Calculated properties

Crystal & Space group & Case & Theory & Result & observed \\
\hline
ordered Cs₀.₅Li₀.₅F & Ima2 & - & DFT (r2SCAN) & density 4.22 g/cm³; energy above competing phases 62 meV/atom; cohesive energy 3.96 eV/atom & - \\
hexagonal Laves phase VBe₂ & - & no spin & DFT (r2SCAN) & density 3.97 g/cm³; cohesive energy 4.33 eV/atom; states at Fermi level 0.479 per eV per atom & VBe2 (P63/mmc): density = 3.8 g/cm³ (specific gravity) \\
Lu₃Pt₄Si₄ & Immm & - & DFT (r2SCAN) & density 12.61 g/cm³; cohesive energy 6.10 eV/atom; states at Fermi level 0.272 per eV per atom & - \\
Ti₃WC₄ & Pm3̄m & - & DFT (r2SCAN) & density 7.71 g/cm³; cohesive energy 7.34 eV/atom; states at Fermi level 0.30 per eV per atom & - \\
PaIrGe & Pnma & - & DFT (r2SCAN) & density 14.37 g/cm³; energy above competing phases -117 meV/atom; cohesive energy 6.70 eV/atom; states at Fermi level 0.29 per eV per atom & - \\
Sr₅Co₂Fe₂O₁₁ & Immm & - & r2SCAN+U & density 5.26 g/cm³ & - \\
K3CrCl5 & Cmcm & - & r2SCAN+U+rVV10 & density 2.53 g/cm³ & - \\
Cs4HfTe4 & P-43m & - & r2SCAN+rVV10 & density 4.59 g/cm³; cohesive energy 3.42 eV/atom & - \\
KTcCuH₉ & Amm2 & - & DFT (r2SCAN) & density 3.12 g/cm³; cohesive energy 2.77 eV/atom & - \\
Rb₂KAu₂Cl & P3̄m1 & - & DFT (r2SCAN) & density 5.55 g/cm³; energy above competing phases 46 meV/atom; cohesive energy 2.67 eV/atom & - \\
Ga(IO₃)₃ & P6₃ & - & DFT (r2SCAN) & density 5.15 g/cm³; energy above competing phases -42 meV/atom; cohesive energy 3.10 eV/atom & - \\
BaReN2 & I-42d & - & DFT (r2SCAN) & density 8.69 g/cm³; cohesive energy 5.24 eV/atom; states at Fermi level 0.43 per eV per atom & - \\